Calculated properties

Compound  Symmetry  Method  Result
Mn2Ni9Sn  P4/mmm  r2SCAN  D(EF) with spin-orbit interaction 0.52 per eV per atom
Hf2PdAu6  C2/m  r2SCAN  D(EF) with spin-orbit interaction 0.36 per eV per atom
TaW3  Immm  r2SCAN  D(EF) with spin-orbit interaction 0.33 per eV per atom; cohesive energy with SOC 7.67 eV atom⁻¹
SrAlSb  Pnma  r²SCAN+rVV10  D(EF) with spin-orbit interaction 0.08 per eV per atom
La2CuSn6  Amm2  r2SCAN  D(EF) with spin-orbit interaction 0.24 per eV per atom
Ac5U2S12  C2/m  r²SCAN+rVV10  D(EF) with spin-orbit interaction 0.10 per eV per atom
MgZn2-type GdOs2  -  r2SCAN  D(EF) with spin-orbit interaction 0.91 per eV per atom
SmAm4Se5  R-3m  r²SCAN+rVV10  D(EF) with spin-orbit interaction 0.38 per eV per atom
Ca8Bi5As  I-4  r²SCAN+rVV10  D(EF) with spin-orbit interaction 0.35 per eV per atom
Sc2CoPt3Si4  P-4m2  r2SCAN  D(EF) with spin-orbit interaction 0.45 per eV per atom; cohesive energy with SOC 5.62 eV atom⁻¹
Ca2IrZn3  R-3m  r2SCAN  D(EF) with spin-orbit interaction 0.58 per eV per atom; cohesive energy with SOC 2.90 eV atom⁻¹
Mg4Au3Sn  R-3m  r2SCAN  D(EF) with spin-orbit interaction 0.29 per eV per atom
Ti4Ta2NbMo2  P-1  r2SCAN  D(EF) with spin-orbit interaction 1.14 per eV per atom
Ni3Pd2Pt6  P-1  r2SCAN  D(EF) with spin-orbit interaction 0.96 per eV per atom
ThMgHg  P-62m  r2SCAN  D(EF) with spin-orbit interaction 0.20 per eV per atom
TiW2  Fmmm  r2SCAN  D(EF) with spin-orbit interaction 0.85 per eV per atom; cohesive energy with SOC 6.61 eV atom⁻¹
V12Rh3Pt  Pmmm  r2SCAN  D(EF) with spin-orbit interaction 0.72 per eV per atom; cohesive energy with SOC 5.18 eV atom⁻¹
MgInBi  Pnma  r²SCAN+rVV10  D(EF) with spin-orbit interaction 0.19 per eV per atom
Ba3Pd2Au3  Cmcm  r2SCAN  D(EF) with spin-orbit interaction 0.31 per eV per atom
ZnCrSnSe4  Imma  r2SCAN  D(EF) with spin-orbit interaction 0.36 per eV per atom
Ba2Au3InSb4  P-4m2  r²SCAN+rVV10  D(EF) with spin-orbit interaction 0.28 per eV per atom
Fe3PtP8  P2/m  r2SCAN  D(EF) with spin-orbit interaction 0.14 per eV per atom; cohesive energy with SOC 4.27 eV atom⁻¹
Y2Pt4Zn3Al  P-4m2  r2SCAN  D(EF) with spin-orbit interaction 0.46 per eV per atom; cohesive energy with SOC 4.59 eV atom⁻¹
Zr7Rh2Pt2  Imm2  r2SCAN  D(EF) with spin-orbit interaction 0.89 per eV per atom; cohesive energy with SOC 6.14 eV atom⁻¹